AsAu2LaSb [P4/nmm, tetragonal] / DFT-PBEsol / ΔH_f -0.59 eV per atom
Ca2O4Ti [I4/mmm, tetragonal] / HLE17 / onset of the high-absorption region (α ≥ 10/μm) 3.228 eV / reflectance at 589 nm 16.09 % / refractive index n (λ = 589 nm) 2.339 / extinction coefficient at 589 nm 0.000 / refractive index n (λ = 193 nm) 2.162 / extinction coefficient at 193 nm 0.689